DFT results

Calculations on As6 Pt4 Sr1 (C2/c) with derived from AMSET without the carriers' screening of phonons (r2SCAN's bands fitted to HSE06's, with spin-orbit coupling), and from the phonons' Boltzmann equation (r2SCAN) yield a maximum n-type thermoelectric figure of merit at 600 K (κL scaled from 300 K) of 0.46.
With derived from AMSET without the carriers' screening of phonons (r2SCAN's bands fitted to HSE06's, with spin-orbit coupling), and from the phonons' Boltzmann equation (r2SCAN+rVV10), we obtain for Ge2 Sb1 Sc1 Te6 (R3) (temperature: 300) a maximum n-type thermoelectric figure of merit at 600 K (κL scaled from 300 K) of 0.57.
With derived from AMSET without the carriers' screening of phonons (r2SCAN's bands fitted to HSE06's, with spin-orbit coupling), and from the phonons' Boltzmann equation (r2SCAN+rVV10), we obtain for CuPdSe2Cl (Pnma) (temperature: 300) a maximum n-type thermoelectric figure of merit at 600 K (κL scaled from 300 K) of 0.43.
Calculations on Ag1 Au1 Se3 Si1 (Cc) (temperature: 600, bands: hse06, carriers: electrons, doping: 19) with derived from AMSET without the carriers' screening of phonons (r2SCAN's bands fitted to HSE06's, with spin-orbit coupling), and from the phonons' Boltzmann equation (r2SCAN+rVV10) yield a maximum n-type thermoelectric figure of merit at 600 K (κL scaled from 300 K) of 1.42.
With derived from AMSET without the carriers' screening of phonons (r2SCAN's bands fitted to HSE06's, with spin-orbit coupling), and from the phonons' Boltzmann equation (r2SCAN+rVV10), we obtain for HgSe4 (P3121) (temperature: 600, bands: hse06, carriers: electrons, doping: 19) a maximum n-type thermoelectric figure of merit at 600 K (κL scaled from 300 K) of 0.96.
Calculations on ordered ZnTe₀.₈S₀.₂ (Imm2) with derived from AMSET without the carriers' screening of phonons (r2SCAN's bands fitted to HSE06's, with spin-orbit coupling), and from the phonons' Boltzmann equation (r2SCAN+rVV10) yield a maximum n-type thermoelectric figure of merit at 600 K (κL scaled from 300 K) of 0.070.
Calculations on Pb1 Pt1 S3 (Pnma) (temperature: 300) with derived from AMSET without the carriers' screening of phonons (r2SCAN's bands fitted to HSE06's, with spin-orbit coupling), and from the phonons' Boltzmann equation (r2SCAN+rVV10) yield a maximum n-type thermoelectric figure of merit at 600 K (κL scaled from 300 K) of 0.5.
With derived from AMSET without the carriers' screening of phonons (r2SCAN's bands fitted to HSE06's, with spin-orbit coupling), and from the phonons' Boltzmann equation (r2SCAN+rVV10), we obtain for Ag3 Ta1 Te4 (P4̄3m) (temperature: 300) a maximum n-type thermoelectric figure of merit at 600 K (κL scaled from 300 K) of 0.85.
With derived from AMSET without the carriers' screening of phonons (r2SCAN's bands fitted to HSE06's, with spin-orbit coupling), and from the phonons' Boltzmann equation (r2SCAN+rVV10), we obtain for Pb1 Pt1 Se3 (Pnma) (temperature: 300) a maximum n-type thermoelectric figure of merit at 600 K (κL scaled from 300 K) of 1.08.
With derived from AMSET without the carriers' screening of phonons (r2SCAN's bands fitted to HSE06's, with spin-orbit coupling), and from the phonons' Boltzmann equation (r2SCAN+rVV10), we obtain for Ge1 Pb1 Sn2 Te4 (Cm) (temperature: 300) a maximum n-type thermoelectric figure of merit at 600 K (κL scaled from 300 K) of 1.54.
With derived from AMSET without the carriers' screening of phonons (r2SCAN's bands fitted to HSE06's, with spin-orbit coupling), and from the phonons' Boltzmann equation (r2SCAN), we obtain for Ca3 Ce3 La7 N13 (R3) (temperature: 300) a maximum n-type thermoelectric figure of merit at 600 K (κL scaled from 300 K) of 0.55.
With derived from AMSET without the carriers' screening of phonons (r2SCAN's bands fitted to HSE06's, with spin-orbit coupling), and from the phonons' Boltzmann equation (r2SCAN+rVV10), we obtain for Cu1 Hf1 Te3 Tl1 (P2₁/m) (temperature: 300) a maximum n-type thermoelectric figure of merit at 600 K (κL scaled from 300 K) of 1.46.
Calculations on Ge1 Si1 Te3 (C2) (temperature: 300) with derived from AMSET without the carriers' screening of phonons (r2SCAN's bands fitted to HSE06's, with spin-orbit coupling), and from the phonons' Boltzmann equation (r2SCAN+rVV10) yield a maximum n-type thermoelectric figure of merit at 600 K (κL scaled from 300 K) of 1.21.
Calculations on SrPb4Se5 (R-3m) with derived from AMSET without the carriers' screening of phonons (r2SCAN's bands fitted to HSE06's, with spin-orbit coupling), and from the phonons' Boltzmann equation (r2SCAN+rVV10) yield a maximum n-type thermoelectric figure of merit at 600 K (κL scaled from 300 K) of 0.22.
With derived from AMSET without the carriers' screening of phonons (r2SCAN's bands fitted to HSE06's, with spin-orbit coupling), and from the phonons' Boltzmann equation (r2SCAN+rVV10), we obtain for ordered Hg₀.₂₅Cd₀.₇₅Se₂ (R3̄) (temperature: 600, bands: hse06, carriers: electrons, doping: 19) a maximum n-type thermoelectric figure of merit at 600 K (κL scaled from 300 K) of 0.88.
Calculations on S1 Se5 (P2/c) (temperature: 600, bands: hse06, carriers: electrons, doping: 19) with derived from AMSET without the carriers' screening of phonons (r2SCAN's bands fitted to HSE06's, with spin-orbit coupling), and from the phonons' Boltzmann equation (r2SCAN+rVV10) yield a maximum n-type thermoelectric figure of merit at 600 K (κL scaled from 300 K) of 2.10.
With derived from AMSET without the carriers' screening of phonons (r2SCAN's bands fitted to HSE06's, with spin-orbit coupling), and from the phonons' Boltzmann equation (r2SCAN), we obtain for Ag5 Ba2 S6 Y1 (C2/m) a maximum n-type thermoelectric figure of merit at 600 K (κL scaled from 300 K) of 0.39.
With derived from AMSET without the carriers' screening of phonons (r2SCAN's bands fitted to HSE06's, with spin-orbit coupling), and from the phonons' Boltzmann equation (r2SCAN+rVV10), we obtain for tetragonal TlInSe2 (I4/mcm) (temperature: 300) a maximum n-type thermoelectric figure of merit at 600 K (κL scaled from 300 K) of 0.43.
With derived from AMSET without the carriers' screening of phonons (r2SCAN's bands fitted to HSE06's, with spin-orbit coupling), and from the phonons' Boltzmann equation (r2SCAN+rVV10), we obtain for Hg1 S1 (C2/c) (temperature: 300) a maximum n-type thermoelectric figure of merit at 600 K (κL scaled from 300 K) of 0.71.
Calculations on As1 Cd1 Sb3 Zn1 (P2₁/c) with derived from AMSET without the carriers' screening of phonons (r2SCAN's bands fitted to HSE06's, with spin-orbit coupling), and from the phonons' Boltzmann equation (r2SCAN) yield a maximum n-type thermoelectric figure of merit at 600 K (κL scaled from 300 K) of 0.54.
Calculations on BiTeI (R-3m) (temperature: 300) with derived from AMSET without the carriers' screening of phonons (r2SCAN's bands fitted to HSE06's, with spin-orbit coupling), and from the phonons' Boltzmann equation (r2SCAN+rVV10) yield a maximum n-type thermoelectric figure of merit at 600 K (κL scaled from 300 K) of 0.25.
Calculations on 2H-MoTe₂ (P6₃/mmc) with derived from AMSET without the carriers' screening of phonons (r2SCAN's bands fitted to HSE06's, with spin-orbit coupling), and from the phonons' Boltzmann equation (r2SCAN+D4) yield a maximum n-type thermoelectric figure of merit at 600 K (κL scaled from 300 K) of 0.59.
Calculations on BaHfTe3 (Pnma) (temperature: 300) with derived from AMSET without the carriers' screening of phonons (r2SCAN's bands fitted to HSE06's, with spin-orbit coupling), and from the phonons' Boltzmann equation (r2SCAN+rVV10) yield a maximum n-type thermoelectric figure of merit at 600 K (κL scaled from 300 K) of 1.04.
Calculations on Ga1 In1 Se1 Te1 (R3m) (temperature: 300) with derived from AMSET without the carriers' screening of phonons (r2SCAN's bands fitted to HSE06's, with spin-orbit coupling), and from the phonons' Boltzmann equation (r2SCAN+rVV10) yield a maximum n-type thermoelectric figure of merit at 600 K (κL scaled from 300 K) of 0.33.
Calculations on Au3 Ta1 Te4 (P4̄3m) (temperature: 300) with derived from AMSET without the carriers' screening of phonons (r2SCAN's bands fitted to HSE06's, with spin-orbit coupling), and from the phonons' Boltzmann equation (r2SCAN+rVV10) yield a maximum n-type thermoelectric figure of merit at 600 K (κL scaled from 300 K) of 1.34.
Calculations on NaLi2BaYCd2Sb4 (P21/m) (temperature: 300) with derived from AMSET without the carriers' screening of phonons (r2SCAN's bands fitted to HSE06's, with spin-orbit coupling), and from the phonons' Boltzmann equation (r2SCAN) yield a maximum n-type thermoelectric figure of merit at 600 K (κL scaled from 300 K) of 0.9.
With derived from AMSET without the carriers' screening of phonons (r2SCAN's bands fitted to HSE06's, with spin-orbit coupling), and from the phonons' Boltzmann equation (r2SCAN+rVV10), we obtain for Ba1 Te3 Zr1 (Pnma) (temperature: 300) a maximum n-type thermoelectric figure of merit at 600 K (κL scaled from 300 K) of 1.03.
With derived from AMSET without the carriers' screening of phonons (r2SCAN's bands fitted to HSE06's, with spin-orbit coupling), and from the phonons' Boltzmann equation (r2SCAN+rVV10), we obtain for Cd1 Hg2 Mg1 Se4 (I4̄2m) a maximum n-type thermoelectric figure of merit at 600 K (κL scaled from 300 K) of 0.41.
Calculations on Mg1 P2 Zn2 (P3̄m1) (temperature: 300) with derived from AMSET without the carriers' screening of phonons (r2SCAN's bands fitted to HSE06's, with spin-orbit coupling), and from the phonons' Boltzmann equation (r2SCAN) yield a maximum n-type thermoelectric figure of merit at 600 K (κL scaled from 300 K) of 0.62.
Calculations on Hf1 Pb1 Se3 (Pnma) (temperature: 300) with derived from AMSET without the carriers' screening of phonons (r2SCAN's bands fitted to HSE06's, with spin-orbit coupling), and from the phonons' Boltzmann equation (r2SCAN+rVV10) yield a maximum n-type thermoelectric figure of merit at 600 K (κL scaled from 300 K) of 0.87.
With derived from AMSET without the carriers' screening of phonons (r2SCAN's bands fitted to HSE06's, with spin-orbit coupling), and from the phonons' Boltzmann equation (r2SCAN), we obtain for K1 Sb1 Sn1 (P6₃mc) (temperature: 300) a maximum n-type thermoelectric figure of merit at 600 K (κL scaled from 300 K) of 1.28.
Calculations on Au2 Cu1 Ta1 Te4 (P4̄2c) with derived from AMSET without the carriers' screening of phonons (r2SCAN's bands fitted to HSE06's, with spin-orbit coupling), and from the phonons' Boltzmann equation (r2SCAN) yield a maximum n-type thermoelectric figure of merit at 600 K (κL scaled from 300 K) of 0.55.